Computed values

1. OH/H2O-terminated GaN(0001), with OH on 3/4 and H2O on 1/4 of the topmost Ga atoms, tetrakis(dimethylamido)hafnium adsorbed, in-plane cell area 1.05 nm²: r2SCAN+rVV10 (remark: a lower, reacted state exists; the polar slab has an unscreened field; the slab has a lower form) shortest distance from the molecule's Hf to the surface's O 2.45 Å, shortest distance from the molecule's N to the surface's H 1.65 Å, maximum fractional increase in the molecule's Hf-N bond length upon adsorption 4 %, sum of the Bader net atomic charges over the adsorbed molecule 0.14 e
2. hydroxylated (0001) face of hexagonal La2O3 at an areal OH density of 10.0 nm⁻², tetrakis(dimethylamido)hafnium adsorbed, in-plane cell area 1.20 nm²: r2SCAN+rVV10 (remark: includes a rearrangement of the surface; the slab has a lower form; the surface has many forms, and lower ones may exist) shortest distance from the molecule's Hf to the surface's O 2.21 Å, shortest distance from the molecule's N to the surface's La 2.83 Å, shortest distance from the molecule's N to the surface's H 1.92 Å, maximum fractional increase in the molecule's Hf-N bond length upon adsorption 11 %, sum of the Bader net atomic charges over the adsorbed molecule -0.08 e
3. a-SiO2 with a surface OH coverage of 4.1 per nm², HfCl4 adsorbed on a full inhibitor layer of (dimethylamino)dimethyl(octyl)silane (bound by SiMe2(nOct)(NMe2) + H* → SiC10H23* + C2H7N; 2.8 per nm²), less one molecule per cell,, in-plane cell area 1.45 nm²: r2SCAN+rVV10 (remark: one patch of a glass that a learned potential made; the reference layer relaxed to a lower form; the slab has a lower form) shortest distance from the molecule's Hf to the surface's O 2.25 Å, vertical position of the precursor's Hf atom relative to the topmost non-hydrogen atom of the unperturbed layer, positive above -5.9 Å, sum of the Bader net atomic charges over the adsorbed molecule -0.06 e